Computed values

HSE06@PBE predicts that zinc telluride (F-43m, No. 216) has a theoretical Eg of 1.90 eV. As measured, ZnTe (F-43m) has a band gap of 2.2 eV (sphalerite).
HSE06@PBE gives KS (P-62m) a theoretical Eg of 2.53 eV.
optB88-vdW gives the (11-20) LaRu3SiSb surface (P-6m2, No. 187) (11.5 Å thin film) a theoretical Eg of 0.00 eV.
HSE06@PBE predicts that a two-dimensional structure of W4SSe7 (Cm, No. 8) (2 layers thick) has a theoretical Eg of 1.80 eV.